With r2SCAN, we obtain for ZrSnSi$_2$O$_7$ in C2 a distance to the next valence band of 1.73 eV.

With HSE06, we obtain for AgBi$_5$Se$_8$ in F-43m a computed least direct gap of 1.80 eV, a computed band gap with spin-orbit coupling of 1.08 eV and a computed least direct gap with spin-orbit coupling of 1.17 eV.

Calculations on Na3Bi3USe8 in R-3m with r2SCAN+rVV10 yield a computed band gap of 0.96 eV.

With r2SCAN+rVV10, we obtain for InGaF$_4$ in C2/c a nearest neighbours (Ga–F) of 1.85 Å and a nearest neighbours (In–F) of 2.47 Å.

Calculations on AgAlCl4 in I-4 with r2SCAN+rVV10 yield an electron density of states mass of 0.46 m_e, an effective density of conduction states at 300 K of 7.7e+18 per cm³, a distance to the next conduction band of 2.00 eV, a hole mass of 5.8 m_e, a hole density of states mass of 8.4 m_e and an effective density of valence states at 300 K of 6.1e+20 per cm³.

With r2SCAN, we obtain for Mg$_4$Ag$_3$Ga$_5$ in P-1 a mean Bader charge (Mg) of 1.54 e, a mean Bader charge (Ag) of -0.85 e and a mean Bader charge (Ga) of -0.72 e.

Calculations on Ba$_6$AgIn in I4/mmm with r2SCAN yield a bulk modulus of 13 GPa.

Calculations on CsLi2F3 in Cmcm with r2SCAN yield an energy above hull of 47 meV/atom, a cohesive energy of 4.10 eV/atom and a density of 3.48 g/cm³.

Calculations on UTl3Se4 in P2/c, No. 13 with r2SCAN+rVV10 yield a sizes of spin moments (with spin-orbit coupling, U) of 1.26 μB.

With r2SCAN+rVV10, we obtain for CsSrSbCl$_6$ in P312 a distance to the next valence band of 1.27 eV.

With r2SCAN, we obtain for Y3MgC in Pm-3m an elastic constant (C11) of 141 GPa, an elastic constant (C12) of 35.0 GPa and an elastic constant (C44) of 49.1 GPa.

With r2SCAN+rVV10, we obtain for Sr$_4$As$_3$ in I-43d an electrons per atom (filled shells, As 4s) of 1.8, a band centre from the Fermi level (filled shells, As 4s) of -9.06 eV, an electrons per atom (filled shells, As 4p) of 4.8 and a band centre from the Fermi level (filled shells, As 4p) of -0.91 eV.